Calculated properties

formula; system; method; remark; Gibbs energy rise at 25 °C (between the two points that set ωB97M-V's barrier) [kJ/mol]
HF-promoted Si–N hydrolysis of the silicon nitride model cluster Si(NH₂)₂(OH)-NHSiH₃ in water; extra explicit waters: 3, etchant: 1 M, mechanism: associative; B3LYP-D4/C-PCM; "this method missed its lab check; probably overstates the barrier, as another protonated group would leave first; ωB97M-V's Si-N barriers are far below those from measured etch rates"; 51.1
NH₃-assisted hydrolysis of the Ge–H bond in GeH₃-H in aqueous solution; direct mechanism with no adduct intermediate, 3 additional explicit waters, etchant concentration 1 mol/L; B3LYP-D4/C-PCM; "this method missed its lab check; ωB97M-V's barriers for Ge and SiGe are far above those from measured etch rates"; 147.5
reaction of the F⁻ anion with Si(SiH₃)₂(OH)–GeH₃ (model compound for SiGe) that cleaves the Si–Ge linkage in water; extra explicit waters: 3, etchant: 1 M, mechanism: associative; B3LYP-D4/C-PCM; "this method missed its lab check; a lower path may exist; ωB97M-V's barriers for Ge and SiGe are far above those from measured etch rates"; 59.4
aqueous Al–N oxidation reaction between H₂O₂ and the AlCl₂(H₂O)–NH₂ molecular cluster model of AlN; microsolvated by 3 additional H2O, c(etchant) = 1 mol/L, oxidation in multiple steps; B3LYP-D4/C-PCM; "this method missed its lab check; B3LYP-D4 and ωB97M-V disagree, so the saddle may be misplaced; the metal has fewer neighbors than in many solids, so may react far more easily than its film; the metal may hold too few waters; ωB97M-V's barriers on metals are below measured ones"; 127.7